DFT results

gaseous InMe3(py) (name: trimethyl(pyridine)indium) was studied in ωB97M-V without VV10//ωB97X-D3(BJ), where its net dipole moment equals 5.77 D.

Within r²SCAN+rVV10, tetragonal (P42/nmc) ZrO2 with Ce on 6.25% of the cation sites, with the dopants filling adjacent cation planes in turn, normal to the polar phase's c axis (stress-free, Zr30Ce2O64 cell) (remark: not checked against measurements) is found to have a calculated electronic band gap (counting any defect levels) of 2.69 eV.